Simulation summary

Calculations on the Si vacancy on Si-terminated fluorite CoSi2(311) (ideal cut, lowest-energy termination) with DFT-r2SCAN (remark: not checked against measurements; this ideal face wouldn't be stable in equilibrium) yield an E_f,eff (300 °C, stoichiometric bulk reference) of 0.42 eV.
With PBE0-D3(BJ)//ωB97X-D3(BJ), we obtain for the reaction GaH(NH2)2(g) + e⁻ → GaH(NH2)⁺(g) + NH2(g) + 2e⁻ (remark: not checked against measurements) a thermochemical threshold at 0 K of 10.56 eV.
Calculations on the reaction [C2H5O]* + HfCl4 → Cl* + [C2H5O]HfCl3 at a full inhibitor layer of ethanol (bound by EtOH + OH* → C2H5O* + H2O; 4.1 per nm²), less one molecule per cell, on amorphous TiO2 with 4.1 OH/nm² (1.46 nm² cell) with HSE06-D3(BJ)//r²SCAN+rVV10 (remark: not checked against measurements; one patch of a glass that a learned potential made) yield an overall reaction energy, separated reactants to separated products of -0.12 eV.
Calculations on a C atom (bonded to 2 H, C and Zn, and to Mo of the surface) of intact adsorbed ZnEt2 on Mo(110) with half a monolayer of O adsorbed at three-fold hollows in a (2×1) pattern (coverage 0.89 per nm²) with RPBE ΔSCF on r²SCAN+rVV10 geometries (remark: not checked against measurements; at best metastable, as a reacted form is lower) yield a core-level C 1s binding-energy shift (relative to C bonded to 2 H, C and Zn in gaseous ZnEt2, after adding the adsorbate-free surface's work function) of -1.16 eV.
With DFT-r2SCAN, we obtain for an O atom (bonded to 1 In and 2 Ga at 1.83 to 2.11 Å) in low-density a-InGaZnO4 (ρ = 5.53 g/cm³) (defect-free, quenched sample 5) (remark: such values missed their lab check; a learned potential made the glass) a ¹⁷O NMR quadrupolar coupling parameter C_Q of 5.74 MHz and a quadrupolar asymmetry parameter η_Q of 0.29.
With DFT-r2SCAN, we obtain for NiAl in Pm-3m (in tension along [111], other stresses relaxed) (remark: past the first instability in r2SCAN) a transverse strain along [1-10] at 30% tensile strain of -5.7 %.
Calculations on the step SiH4* + Cl* → SiH3* + HCl* on Mo3Si(110) with Si termination with harmonic transition-state theory on rev-vdW-DF2 (remark: this method missed its lab check on barriers) yield a log10 of the forward rate constant in site⁻¹ s⁻¹ at 200 °C and unit coverages of -0.2, a log10 of the forward rate constant in site⁻¹ s⁻¹ at 300 °C and unit coverages of 2.2, a log10 of the forward rate constant in site⁻¹ s⁻¹ at 400 °C and unit coverages of 3.9 and a log10 k_b (s⁻¹ per site, unit coverages) at 300 °C of 9.2.
Calculations on a rocksalt (RS) Al0.75Sc0.25N supercell with 6.25 substitutional Mg atoms per 100 cation sites and 2.08 compensating vacancies per 100 N sites (stress-free, one quasi-random Al33Sc12Mg3N47 cell) with r²SCAN+rVV10 yield a cell volume divided by the number of cation sites of 18.41 Å3.